Computed values

G0W0@r2SCAN, with spin-orbit coupling where it matters, at 300 K gives K2 Pd3 Te4 in Fddd (start: r²SCAN, carriers: electrons) a G0W0 electron density-of-states effective mass of 1.40 m_e.
G0W0@r2SCAN, with spin-orbit coupling where it matters, at 300 K predicts that 2H-tungsten diselenide in P63/mmc (start: r²SCAN, carriers: electrons) has a G0W0 electron density-of-states effective mass of 1.68 m_e.